crystal & symmetry & system & lab value & method & remark & result \\
\hline
Sn3S5Se & P31m & +1.5% biaxial strain in the (0001) plane & - & r²SCAN+D3(BJ) & - & strain normal to the (0001) plane -1.244 % \\
CoSi2Zr & #166 & - & - & LDA & - & density of states within about 0.2 eV of the Fermi level 0.560 states/eV per atom; mean Fermi velocity 4.153 10⁵ m/s \\
Al2NiPt & #119 & - & - & SevenNet-l3i5 (machine-learned potential) & - & energy of formation -0.77 eV/atom \\
CaCl6RbSb & #149 & - & - & PBEsol & - & energy of formation -1.71 eV/atom \\
Mg2STe4Zn3 & #160 & - & - & PBEsol & without LO-TO splitting & top optical phonon 313 cm-1 \\
Ti3NbMoSi3 & P4mm & on the lattice of Ti3NbMoAl3 & - & HSE12s & - & calculated band gap 0.00 eV \\
RbCsS & F-43m & - & - & DD-RSH-CAM & - & calculated band gap 4.08 eV \\
Cd2HgTe4Zn & #156 & +2.25% shear strain between [0001] and [11-20] & - & PBEsol & - & energy relative to the unstrained cell 0.653 meV/atom; shear stress 0.284 GPa \\
BaO12Sn4Sr3 & #123 & - & - & r²SCAN & - & static permittivity 33.4 \\
CaCu2Si & #166 & - & - & PET-MAD-S 1.6 (machine-learned potential) & - & elastic constant C44 22.62 GPa; Poisson's ratio (Hill average) 0.257; longitudinal speed of sound in a polycrystal 5.430 km/s; transverse speed of sound in a polycrystal 3.107 km/s; elastic Debye temperature 393.1 K \\
Ge2Ti2VZr & #115 & -1.5% biaxial strain in the (001) plane, other dimensions held & - & PET-OMat-S (machine-learned potential) & - & lowest optical phonon at the zone centre (negative if imaginary) 108.2 cm⁻¹ \\
Mg2HgZn3Te6 & P3m1 & - & - & PBEsol & - & energy of formation -0.48 eV/atom \\
Cd5S3Se2TeZn & #8 & - & - & HSE06 & - & energy of formation -0.73 eV/atom \\
Mg3S2Se3TeZn3 & #8 & - & - & PBEsol & - & bulk modulus 55 GPa \\
Al6Y2Zn & #12 & - & - & LDA & - & density of states within about 0.2 eV of the Fermi level 0.291 states/eV per atom \\
Br4FrK3 & #65 & - & - & HISS+SOC & - & volume 40.3 Å³/atom \\
CdHgMgMnO4 & #8 & on the lattice of MgCdHgZnO4 & - & r²SCAN & - & mean distance to the nearest neighbour 2.031 Å; mean distance from the Mn site to its 4 nearest neighbours 1.979 Å \\
HgO6Sn2Zn & #146 & - & - & r²SCAN & - & energy of formation -1.46 eV/atom \\
Mg6O8Sn & #225 & - & - & PBEsol+D3(BJ) & doubtful & hole mass (harmonic mean over directions) 1.492 m_e \\
Ga4In2P5Sb & #8 & - & - & PET-OMAD-S (machine-learned potential) & - & energy of formation -0.25 eV/atom \\
Ag2CaSr & #123 & - & - & PBEsol & without LO-TO splitting & top optical phonon 175 cm-1 \\
Al3TiRh4 & P4/mmm & - & - & HSE06 & - & density of states within about 0.2 eV of the Fermi level 0.344 states/eV per atom \\
Ir3SiV2 & #123 & - & - & LDA & doubtful: it includes the strain energy of another functional's geometry & energy of formation -0.51 eV/atom \\
N2TaW & #36 & - & - & PBEsol & - & energy of formation -0.82 eV/atom \\
Cl6In2LaRb & #146 & +1.6% biaxial strain in the (10-10) plane & - & r²SCAN+rVV10+SOC & - & volume 33.1 Å³/atom \\
CMo2 & #164 & - & CMo2 (phase not stated): resistivity = 57 μΩ cm & r²SCAN & - & phonon-limited resistivity at 300 K 12.4 μΩ cm \\
NaLaIn2Br6 & R3 & - & - & r²SCAN & doubtful & hole mass (harmonic mean over directions) 3.708 m_e \\
MoCu2Ni & P4/mmm & - & - & HSE06 & doubtful: a missing or small moment may come from starting with too little spin, or none & elastic constant C44 36.01 GPa \\
InScSe2 & #194 & +2% biaxial strain in the (0001) plane & - & r²SCAN & - & energy relative to the unstrained cell 5.589 meV/atom; mean in-plane stress, positive in tension 1.713 GPa \\
Ag3NiPd & #10 & - & - & SevenNet-0 (machine-learned potential) & - & bulk modulus 126 GPa \\
Cd2MgS2Se & #119 & - & - & PBEsol & - & lowest optical phonon at the zone centre (negative if imaginary) 44.82 cm⁻¹; mean lattice thermal conductivity at 300 K 6.475 W/(m K); lattice thermal conductivity across the c axis at 300 K 7.191 W/(m K); mean lattice thermal conductivity at 300 K with a single isotope of each element 6.633 W/(m K) \\
Al2As3B & #119 & at 4 GPa & - & rSCAN & - & volume 18.9 Å³/atom \\